| formula | case | functional | remark | result |
|---|---|---|---|---|
| HCHO adsorbed on Al-terminated Ni2Al3(10-11) | - | detailed balance with unit sticking on RPBE//rev-vdW-DF2 | the same calculation in rev-vdW-DF2 missed its lab check on binding energies | lg(k_des/s⁻¹) at T = 200 °C -3.2; lg(k_des/s⁻¹) at T = 300 °C 0.3; lg(k_des/s⁻¹) at T = 400 °C 2.8 |
| amorphous indium zinc oxide with an atomic In:Zn ratio of 1:3 | O atom (bonded to 4 Zn at 1.99 to 2.17 Å), defect-free, quenched sample 5 | HSE06 on r2SCAN geometries | such values missed their lab check; a learned potential made the glass | oxygen-17 quadrupolar coupling C_Q -2.85 MHz |